WC predicts that RhNiP (F-43m) has a formation energy of -0.65 eV atom⁻¹.
LAK predicts that CsBeBr3 (Cmc2_1) (remark: doubtful: it relaxed to a cell whose proportions differ from the given one's by over 8%) has a mean atomic volume of 32.8 Å^3/atom.
SG4 gives CaYSe2 (P4/mmm) a density of electronic states g(E) within roughly 0.2 eV on either side of the Fermi level of 0.291 states/eV per atom and an average Fermi velocity of 8.031 10⁵ m/s.
r²SCAN gives ScBr2I (Cmcm) a low-frequency dielectric constant of 7.6.
r²SCAN gives Cu2ZnGeSeS2Te (Cm) (remark: doubtful: the gap is so narrow that the bands may be inverted) a hole effective mass (harmonic mean over directions) of 0.192 m₀.
PBEsol predicts that HfVTi2N4 (Pmm2) has a mean atomic volume of 9.6 Å^3/atom.
r²SCAN predicts that Cs2SiS3 (C2/m) (-1.5% strain applied along the [010] axis) has a lattice parameter along the a axis of 13.83 Å, a cell parameter along the b axis of 7.103 Å, a c lattice constant of 10.04 Å, a density of 3.228 g/cc, a mean distance to the closest neighbouring atom of 2.574 Å and a shortest Cs–neighbor distance in the first coordination shell of 3.482 Å.
PBEsol predicts that Mg2PtAg (P4/mmm) has a lowest zone-centre optic mode frequency (negative when imaginary) of 36.99 cm^-1.
vdW-DF2 gives WMo5N3 (P3m1) a formation energy of -0.17 eV atom⁻¹.
PET-OMat-S (machine-learned potential) predicts that Sr2ZnAl3 (Cm) has a mean atomic volume of 24.8 Å^3/atom.
PBEsol gives K2HgSiSe4 (I-42m) (+2.4% uniaxial strain along [001]) a lowest zone-centre optic mode frequency (negative when imaginary) of 38.27 cm^-1, an average ε_∞ of 5.993, a zero-frequency electronic refractive index (directional average) of 2.448 and an optical anisotropy Δn (n_e − n_o) of 0.515.
PBEsol predicts that Ti3N4 (R-3m) has a lowest zone-centre optic mode frequency (negative when imaginary) of -46.71 cm^-1.